When migration of the Li interstitial in MoSi2 (molybdenum disilicide) in I4/mmm is calculated with PBEsol on r2SCAN geometries (remark: not checked against measurements; may not be converged with the cell's size), the dissolution energy of Li at the rate-limiting saddle point (reference: bulk lithium) is 5.29 eV.
When Li migration by the interstitial mechanism in WSi2 in I4/mmm is calculated with RPBE on r2SCAN geometries (remark: not checked against measurements; may not be converged with the cell's size), the dissolution energy of Li at the rate-limiting saddle point (reference: bulk lithium) is 5.66 eV.
When migration of the W interstitial in TiB2 (titanium diboride) in P6/mmm is calculated with RPBE on r2SCAN geometries (remark: not checked against measurements; may not be converged with the cell's size), the dissolution energy of W at the rate-limiting saddle point (reference: bulk tungsten) is 14.29 eV.
When Co migration by the interstitial mechanism in Ti in P63/mmc is calculated with r2SCAN (remark: not checked against measurements; a lower path may be missing), the dissolution energy of Co at the rate-limiting saddle point (reference: bulk cobalt) is 1.33 eV.
When migration of the Ru interstitial in Zr (zirconium) in P6_3/mmc is calculated with PBEsol on r2SCAN geometries (remark: not checked against measurements), the dissolution energy of Ru at the rate-limiting saddle point (reference: bulk ruthenium) is 1.12 eV.
We ran PBEsol on r2SCAN geometries on Ru migration by the interstitial mechanism in Ta in P42/mnm (remark: not checked against measurements) and found that its dissolution energy of Ru at the rate-limiting saddle point (reference: bulk ruthenium) is 3.41 eV.